Simulation summary

- H_ad on acac/Ru(0001) with an acac areal density of 2.5 nm⁻², 1.59 nm² cell, acac: acetylacetonate: optB88-vdW//rev-vdW-DF2 (remark: the same calculation in rev-vdW-DF2 missed its lab check on clean surfaces; the clean surface's cell may differ in width) weakening of adsorption relative to the clean surface (positive if weaker) -0.03 eV
- amorphous InGaZnO4, O atom (bonded to 1 In and 2 Zn; 3.01 Å from the defect) at an O vacancy (charge 0; the missing O was bonded to 2 In, 1 Ga and 1 Zn; nearest metals Ga at 1.4 Å, In at 2.0 Å, Zn at 2.5 Å, In at 2.7 Å and Zn at 3.2 Å): DFT-r2SCAN (remark: such values missed their lab check; a learned potential made the glass; the sign means little, as η is near 1) ¹⁷O quadrupole coupling constant (C_Q) 4.33 MHz, quadrupolar asymmetry 0.93
- AlN(0001), with NH2 on three in four of the top Al atoms and NH3 on the rest, reaction N-H* + MoO2(acac)2 → N-MoO2(acac)* + Hacac (MoO2(acac)2 = bis(acetylacetonato)dioxomolybdenum), 1.00 nm² cell: optB88-vdW//r2SCAN+rVV10 (remark: r2SCAN+rVV10 missed its lab check on barriers; a higher saddle may lie on the way; an unconfirmed saddle; crowded by its periodic images; the polar slab has an unscreened field) activation energy from the adsorbed state 1.95 eV
- amorphous In-Ga-Zn-O (In:Ga:Zn = 10:1:1), O atom (of a hydroxyl; neighbours In at 2.08 Å (which has 5 O), In at 2.21 Å (6 O); H at 0.983 Å; 0.98 Å from the defect) at interstitial H (charge -1; as a hydroxyl; nearest metals In at 2.5 Å, In at 2.8 Å, In at 2.8 Å, Ga at 2.8 Å and Zn at 2.9 Å): DFT-r2SCAN (remark: not checked against measurements; a learned potential made the glass; it may ionize in a larger cell; metals trap two of the electrons, and in HSE06 such forms are almost never as stable as charge +1; includes a lasting rearrangement of the glass; without the cell's charged background, about 0.2 eV higher per unit of positive charge; with the core hole its sign may differ) initial-state O 1s binding energy relative to the average for oxygen in the defect-free film -0.04 eV, ΔE_B(O 1s, initial state) with respect to the same site in the defect-free cell 0.17 eV
- As-for-Si substitution at the (103)[010] symmetric tilt grain boundary in WSi2 with the C11b structure, one solute atom per 1.00 nm²: RPBE (remark: not checked against measurements) change in ideal work of separation per segregant atom, Rice-Wang thermodynamic model, segregant at its most favourable site on either fracture surface (negative if embrittling) -1.30 eV
- clean TiN(100) surface, reaction Ru(dmbd)(CO)3 → Ru(dmbd)(CO)2* + CO* (Ru(dmbd)(CO)3 = tricarbonyl(2,3-dimethylbutadiene)ruthenium) at a full inhibitor layer of butanal (bound by butanal → C4H7O* + ½ H2; 5.6 per nm²), less one molecule per cell,, 1.78 nm² cell, gas at 10 Pa: transition-state theory on optB88-vdW//r2SCAN+rVV10 (remark: not checked against measurements; a higher saddle may lie on the way; a spectator ligand has slipped on or left its metal; from a constrained structure, not a true saddle; its electronic state is in doubt; with estimated vibrations) Arrhenius activation energy of the surface reaction starting from the adsorbed state at 250 °C 2.13 eV, log10 of the first-order rate constant for reaction of the adsorbed species, in s⁻¹, at 250 °C -8.7, log10 of the forward rate per site in s⁻¹ at 250 °C, ignoring the reverse reaction -16.4
- baddeleyite-type hafnium oxide, interstitial C (C_i), charge -1, spin 1/2, about C1 symmetry: r2SCAN on HSE06 geometries (remark: this charge is never the stable one) summed spin population Σρ(C) 0.59 electrons, summed spin population Σρ(Hf) 0.10 electrons, summed spin population Σρ(O) 0.31 electrons
- fluorinated monoclinic ZrO2(-111), with 18.0 F per nm², reaction Zr(OCH3)2* + F* + Si(CH3)3(OCH3)(g) → Zr(OCH3)3* + SiF(CH3)3(g) at a top Zr atom (originally bonded to already come out onto the surface, 6.4 Å from its site, and has 6 F), in a rebuilt form of the surface, 1.33 nm² cell: r2SCAN+rVV10 (remark: not checked against measurements; includes a rearrangement of the surface; the surface has many rebuilt forms, and lower ones may exist; the surface is metastable, as it has a lower form) reaction energy of ligand uptake -0.28 eV
- an isolated pair of neutral Cr and Y atoms, lowest electronic state found: scalar-relativistic r2SCAN highest occupied molecular orbital energy at a separation of 0.6 Å -2.86 eV, highest occupied molecular orbital energy at a separation of 0.7 Å -2.69 eV, highest occupied molecular orbital energy at a separation of 0.8 Å -2.91 eV, highest occupied molecular orbital energy at a separation of 0.9 Å -4.74 eV, highest occupied molecular orbital energy at a separation of 1 Å -4.73 eV, highest occupied molecular orbital energy at a separation of 1.1 Å -4.42 eV
- gas-phase reaction SiI3OCH3 → SiIOCH3 + I2: r2SCAN-D4//PBE0-D3(BJ) (remark: the same calculation in ωB97M-V missed its lab check on main-group barriers; the saddle lies below the separated products; the program warned about an electronic state) single-step activation enthalpy at 298 K 265.1 kJ mol⁻¹
- amorphous ternary oxide containing indium and gallium in a mole ratio of 1 to 1, Ga atom (neighbours O at 1.83, 1.84, 1.87 and 1.90 Å; H at 1.92 Å; nearest metal Ga at 3.06 Å; 1.92 Å from the defect) at interstitial H (charge 0; as H on metal; nearest metals Ga at 1.9 Å, Ga at 2.5 Å, In at 2.7 Å, Ga at 2.7 Å and In at 2.7 Å): LAK on r2SCAN geometries (remark: a learned potential made the glass; this form is never the stable one in HSE06) atomic s spin population ρ_s in the PAW sphere -0.010 electrons, p component of the local spin magnetization in the PAW sphere -0.007 electrons, on-site d spin population (PAW sphere) 0.018 electrons
- surface step Si2H6* + Cl* → SiH3SiH2* + HCl* on the Co/Si-terminated (100) face of CoSi: r2SCAN+rVV10//rev-vdW-DF2 (remark: not checked against measurements; the slab's lower magnetic state isn't used) reaction energy with each species adsorbed separately 0.45 eV
- substitutional N on the O site in amorphous Ga-Zn-O (Ga:Zn = 1:2), at an O site originally bonded to Ga at 1.89 Å, Zn at 1.96 Å, Zn at 2.01 Å, Zn at 2.02 Å: DD-PBE0 (remark: a learned potential made the glass; not checked against measurements, and a related check on crystals missed; a single hole may be bound too weakly; one site in one model) (+/0) level's depth below the conduction band minimum 1.26 eV, (0/-) level's depth below the conduction band minimum 1.45 eV, (+/0) level relative to the valence band maximum 2.77 eV, (0/-) level relative to the valence band maximum 2.58 eV
- Pca2₁ Hf0.5Zr0.5O2:N (6.25% anion-site substitution, 3.12% of O sites vacant for charge compensation), stress-free, one quasi-random Hf16Zr16O58N4 cell: r2SCAN+rVV10 mean Born dynamical charge of Hf 5.21 e, mean Born dynamical charge of Zr 5.30 e, mean Born dynamical charge of N -3.25 e, mean Born dynamical charge of O -2.67 e
- gas-phase ion-pair formation e⁻ + BMe3(NH3) → BMe2(NH3)⁺ + CH3⁻ + e⁻: B2GP-PLYP-D3(BJ)//ωB97X-D3(BJ) (remark: not checked against measurements) reaction threshold energy from thermochemistry at 0 K 8.61 eV
- O interstitial at the asymmetric Σ17 (1 -5 5)/(-7 -1 1) grain boundary in bcc Mo (misorientation 61.9°), site ranked 19 of 60 from the most stable by a learned potential, 0.71 solute atoms per nm²: LAK + Landauer transport (remark: the same calculation in r2SCAN missed its lab check on pure metals' clean boundaries) excess specific resistance relative to the clean boundary -0.043 fΩ m², area-normalized resistance 0.982 fΩ m², mean electron reflectance with the (1 -5 5) grain as the incident side 51.9 %, mean electron reflectance with the (-7 -1 1) grain as the incident side 54.7 %, area-normalized Landauer conductance 0.5433 ×10¹⁵ S/m²
- gaseous Hf(MeCp)Me⁻, doublet, anion of: methyl(methylcyclopentadienyl)hafnium: ωB97M-V//ωB97X-D3(BJ) E_el(quartet) − E_el(doublet) 0.62 eV
- amorphous Si3N4 with 4.3 NH2 and 4.3 NH per nm², reaction [C2H3O2]* + Ru(tmm)(CO)3 → [C2H3O2]Ru(tmm)(CO)2* + CO (Ru(tmm)(CO)3 = tricarbonyl(trimethylenemethane)ruthenium) at a full inhibitor layer of acetic acid (bound by AcOH + NH2* → C2H3O2* + NH3; 4.3 per nm²), 1.16 nm² cell, gas at 10 Pa: transition-state theory on r2SCAN+rVV10 (remark: not checked against measurements; an unconfirmed saddle; its edge-sharing tetrahedra may be unusually reactive; one patch of a glass that a learned potential made; the slab has a lower form; with estimated vibrations) log10 of the site-normalised net rate (s⁻¹) at 150 °C, parallel reactions not considered -16.7, log10 of the site-normalised net rate (s⁻¹) at 250 °C, parallel reactions not considered -13.5, log10 of the site-normalised net rate (s⁻¹) at 350 °C, parallel reactions not considered -11.4
- dried amorphous SiO2 substrate with exposed, strained silicon sites and 1.4 × 10¹⁴ free OH groups per cm², C atom (bonded to H, O and C) of intact adsorbed benzaldehyde, coverage 0.69 per nm²: r2SCAN+rVV10 (remark: one small patch, and a learned potential made the glass; the surface is metastable, as it has a lower form; at best metastable, as a reacted form is lower) d(C–H) 1.09 Å, d(C–O) 1.26 Å, length of the C–C bond 1.43 Å, height above the topmost non-hydrogen atom of the adsorbate-free surface 0.0 Å
- Mo native oxide, modeled as a-MoO3 with 4.1 OH/nm², H2O adsorbed on a full inhibitor layer of (dimethylamino)trimethylsilane (bound by SiMe3(NMe2) + H* → SiC3H9* + C2H7N; 2.7 per nm²), 1.46 nm² cell: ωB97M-V//r2SCAN+rVV10 (remark: r2SCAN+rVV10 missed its lab check on layers' densities and losses; one patch of a glass that a learned potential made) adsorption energy for molecular (undissociated) adsorption, negative if favorable -0.40 eV
- zinc-blende cadmium sulfide, substitutional W impurity at the Cd site (WCd): DFT-HSE06 (remark: spin-orbit coupling matters here, and is left out; less sure for a partly filled d or f shell; a charge may not be stable) (4+/3+) level relative to the valence band maximum 0.09 eV, (4+/3+) level's depth below the conduction band minimum 2.02 eV, (3+/2+) level relative to the valence band maximum 0.31 eV, (3+/2+) level's depth below the conduction band minimum 1.79 eV
- H2 on hydroxylated bixbyite In2O3(111) with 3.4 bridging OH per nm², coverage 0.56 per nm², intact: ωB97M-V//r2SCAN+rVV10 (remark: not checked against measurements) adsorption energy E_ads (negative = exothermic) -0.12 eV
- elementary step SiH2Cl* → SiH2* + Cl* on the Ru/Si-terminated (110) surface of RuSi in the CsCl structure type: RPBE//rev-vdW-DF2 E_TS − E_IS, with the adsorbed reactant as initial state 0.98 eV
- amorphous Al2SiO5, one triplet O2 molecule, at one cell's bottleneck, in a ring of 3 Al, 4 Si and 7 O atoms, centred 1.56 Å from the nearest atom of the undisturbed glass, closest contact O to O 2.28 Å: rev-vdW-DF2 on r2SCAN+rVV10 geometries (remark: not checked against measurements; a learned potential made the glass; bonds of the glass change; the search can miss sites where the gas takes an electron or reacts) E_a for permeation (highest transition state on the easiest route through the glass vs. the free gas) 2.72 eV
- the gas-phase ion-pair formation e⁻ + LiBr → Li⁺ + Br⁻ + e⁻: ωB97M-V//ωB97X-D3(BJ) (remark: not checked against measurements) reaction threshold energy from thermochemistry at 0 K 6.30 eV
- rock-salt MgO with 4 Be for Mg in 16 formula units, lowest arrangement found, stress-free, space group Pmn21: r2SCAN+rVV10 (remark: not checked against measurements) average distance from Be to its bonded neighbors 1.572 Å, shortest Be bond length 1.572 Å, effective coordination number of Be 3, maximum displacement of beryllium atoms from their ideal sites 0.72 Å, average distance from Mg to its bonded neighbors 2.090 Å, shortest Mg bond length 2.049 Å
- Ti_Zn with added H near the a-Al2O3/a-InGaZn4O7 interface, 2.3 Å into the amorphous InGaZn4O7 from interface 1: DFT-r2SCAN (remark: one site in one model; one charge is only metastable; the glass itself may hold the carrier; includes a wider rearrangement of the stack; a lower state of another sort isn't counted; the same calculation in HSE06 missed its lab check) E(+3/+1) − E_V, with E_V of amorphous InGaZn4O7 1.65 eV
- RuH2(PF3)3* dissociation to RuH2(PF3)2* + PF3* on RuAl(100)-Al: RPBE//rev-vdW-DF2 E_TS − E_IS, with the adsorbed reactant as initial state 0.44 eV
- HfSiO4 (I41/amd), Sb on Hf's site, charge +1, atom: Hf with 8 O at 2.10 to 2.31 Å, 3.6 Å from the defect: DFT-r2SCAN Hf Bader charge q (ground state) 2.74 e, Hf Bader charge variation ΔQ with respect to the perfect lattice 0.00 e
- Si–O bond cleavage in Si(OSiH3)F2-OSiH3 (SiO2 cluster model) by HF2⁻ and NH4⁺ in aqueous solution, 3 further explicit waters, etchant at 1 mol/L, its parts already together, associative path: ωB97M-V/C-PCM//B3LYP-D4 (remark: this method missed its lab check) Gibbs free energy barrier at 25 °C (largest rise from the reactants or any preceding minimum) 41.4 kJ mol⁻¹, log10(k_Eyring/s⁻¹) per bond at 25 °C with 1 mol/L pre-associated etchant 5.5
- gas-phase ion-pair formation e⁻ + GeCl3(OSiMe3) → GeCl3⁻ + OSiMe3⁺ (rearranged) + e⁻: ωB97M-V//ωB97X-D3(BJ) (remark: not checked against measurements) reaction threshold energy from thermochemistry at 0 K 6.47 eV
- clean W(110), Si2Cl6 adsorbed on a full inhibitor layer of butanethiol (bound by BuSH → C4H9* + S* + ½ H2; 2.7 per nm²), 1.48 nm² cell: transition-state theory on r2SCAN+rVV10 (remark: not checked against measurements; with estimated vibrations) Arrhenius E_des for intact molecular desorption at 400 °C 0.51 eV, log10 of the prefactor of molecular desorption in s⁻¹ at 400 °C 16.9, log10[k_des,mol (s⁻¹)] at 250 °C 11.9, log10[k_des,mol (s⁻¹)] at 400 °C 13.0